WNi4 (space group I4/m), (101) surface, 9.0 Å film / r2SCAN / WF: 4.76 eV
PdCu2Sn2 (space group P-6m2, hexagonal), (11-20) slab, film 4.4 angstroms in thickness / HSE06 / WF: 4.64 eV